At the DFT (r2SCAN) level, a Zn atom (neighbours O at 1.89, 1.93 and 2.01 Å; H at 1.72 Å; nearest metal Ga at 2.90 Å; 1.72 Å from the defect) at interstitial H (charge -1; as H on metal; nearest metals Zn at 1.7 Å, In at 2.2 Å, In at 2.2 Å, Ga at 2.9 Å and In at 3.3 Å) in a-InGaZnO$_4$ at a low density of 4.75 g/cm³ (remark: such values missed their lab check; a learned potential made the glass; usually not the lowest form at this charge; includes a lasting rearrangement of the glass) shows a QCC C_Q for Zn-67 of -18.2 MHz and a quadrupole asymmetry parameter η of 0.49.